Simulation summary

In2BP3 (I-4m2) / HSE06 (remark: doubtful: it includes the strain energy of another functional's geometry) / E_f: 0.0 eV atom⁻¹
InBiS (C2/m), two-dimensional (2D) nanosheet, 1-layer-thick film / rVV10 / E_f: -0.2 eV atom⁻¹
RaHN (I4mm), neutral Ra vacancy (VRa), 24-site supercell / r2SCAN / net magnetic moment of the simulation cell (spin only): 1.999 Bohr magnetons / highest spin magnetic moment among all atomic sites: 0.263 Bohr magnetons
RaCoO6At(11-20) surface (P312), d_slab = 10.4 Å / LDA (remark: doubtful: it includes the strain energy of another functional's geometry) / specific surface energy: 0.8 J/m^2
L12 Fe3Ge / PBEsol+DMFT / largest local d moment surviving at long times in the paramagnet: 1.506 Bohr magnetons / maximum instantaneous local moment of a d shell: 2.178 Bohr magnetons
CdPbTa2O7 (Imma) / HSE06 / calculated energy gap: 3.5 eV
AuInSn (F-43m) / PBEsol / electronic density of states near the Fermi level (within about 0.2 eV): 0.345 states/eV per atom / mean Fermi speed: 10.67 10⁵ m/s / VRH shear modulus G: 16.93 GPa / E_VRH: 47.23 GPa / elastic constant C11: 99.58 GPa / elastic constant C12: 62.77 GPa
Ca2In8Sn (Cmmm), substitutional Sr impurity at the Ca site (SrCa), 1 out of 6 / r2SCAN+SOC (remark: doubtful: it includes the strain energy of another functional's geometry) / energy of substitution: 0.1 eV
Sc2MnS4 (I41/amd) / PBEsol (remark: not the ground state) / length of lattice vector a: 7.396 angstrom / lattice parameter c: 10.44 angstrom
Ru2CuAl3 (P4/nmm) / PBEsol / elastic constant C33: 297.0 GPa / elastic constant C44: 113.1 GPa / ν_VRH: 0.284 / aggregate compressional wave velocity VP: 6.541 km/s / vt (polycrystal): 3.590 km/s / θD^el: 506.1 K
Pt2Al3 (P-3m1), substitutional Ru impurity at the Pt site (RuPt), 1 out of 18 / PBEsol / electronic density of states near the Fermi level (within about 0.4 eV): 0.221 states/eV per atom
dimagnesium silicate (Mg2SiO4) (I-42d), neutral O vacancy (VO), 56-atom supercell, referenced to the pure elements / MACE-MPA-0 (machine-learned potential) / defect formation energy: 6.4 eV